Calculated properties

At the LAK on r2SCAN geometries level, Si (Fd-3m) substitutionally doped with 1.5×10²¹ cm⁻³ Al (3.12 at.%) (periodic neutral impurities, r2SCAN lattice of the undoped host, spin-orbit coupling neglected) (remark: not checked against measurements) shows an E_VBM − E_F (pristine host, rigid bands, equal hole concentration) of 0.392 eV and a DOS at the Fermi level in the rigid-band approximation (undoped host, same hole density) of 6.4e+21 per eV per cm³.

According to TASK on r2SCAN+rVV10 geometries, 2H-WS2 (P63/mmc) with V on 4.17% of the W sites (7.7×10²⁰ cm⁻³) (bulk layered crystal, periodic array of neutral dopants, at the undoped r2SCAN+rVV10 lattice, no spin-orbit coupling) (remark: not checked against measurements) has an E_VBM − E_F (pristine host, rigid bands, equal hole concentration) of 0.441 eV and a DOS at the Fermi level in the rigid-band approximation (undoped host, same hole density) of 3e+21 per eV per cm³.